Simulation summary

Mn4CuGaC2 [P-6m2]
functional: r2SCAN
largest local spin moment inside an integration sphere: 2.60 μ_B
E(best non-AM order) − E(best AM order): -7.1 meV per magnetic atom

C10H12CoN2O8P2 [P-1, no. 2]
functional: r²SCAN+rVV10
average QTAIM charge of N: -1.33 e
average QTAIM charge of H: 0.29 e
average QTAIM charge of Co: 1.42 e
average QTAIM charge of C: 0.20 e
average QTAIM charge of P: 3.88 e
average QTAIM charge of O: -1.50 e

BaSr5 [C2/m, no. 12]
functional: r2SCAN
formation energy from the elements: -0.02 eV/atom

Ca5As4 [Cmce, no. 64]
functional: r²SCAN+rVV10
K/μ: 1.69
longitudinal sound velocity: 5.01 km s⁻¹
S-wave velocity V_S: 2.88 km s⁻¹
Debye sound velocity v_D: 3.20 km s⁻¹
Debye temperature (Θ_D): 325 K
minimum phonon thermal conductivity: 0.70 W/m·K